formula & case & functional & remark & result \\
\hline
hydroxylated monoclinic ZrO2 (-111) facet with 4.5 μ-OH groups per nm² & F atom (bonded to Xe) of intact adsorbed XeF2, areal coverage of 0.75 per square nanometer & r2SCAN on r2SCAN+rVV10 geometries & at best metastable, as a reacted form is lower & ground-state Bader charge of F -0.57 e \\
fluorinated monoclinic HfO2(-111) surface (18.3 F/nm²) & F atom (in F3S, which has no bond to the surface; bonded to S; one of 3 alike) of reacted SF4 (split into F3S (with no bond to the surface) and F (on Hf)), areal coverage of 0.76 per square nanometer & r2SCAN on r2SCAN+rVV10 geometries & the surface is metastable, as it has a lower form; other products may be lower & ground-state Bader charge of F -0.65 e; q_Bader(F) with the core hole (hole charge included) 0.05 e; adsorbate Bader electron gain in the core-hole state (overstates charge transfer) 0.20; difference between the highest and lowest initial-state F 1s shifts of like atoms 0.39 eV \\